S$_5$Se$_3$W$_4$ (Pm) / PBE0@PBE / calculated VBM–CBM gap 1.92 eV